At the r²SCAN+rVV10 level, a B atom (bonded to 3 O of the surface) of the adsorbed product of the step O-H* + (O)2BCl* → (O)3B* + HCl (earlier: BCl3 binds at O-H and loses Cl as HCl, then the grafted group loses Cl as HCl to another O-H) on amorphous SiO2 surface with OH at an areal density of 4.1 nm⁻² (adsorbate coverage of 0.69 per nm²) (remark: one small patch, and a learned potential made the glass; the surface is metastable, as it has a lower form; the product may have lower forms) shows a shortest bond length B-O (to the surface) of 1.35 Å, a longest bond length B-O (to the surface) of 1.41 Å and a height above the adsorbate-free surface's top heavy atom of -0.6 Å.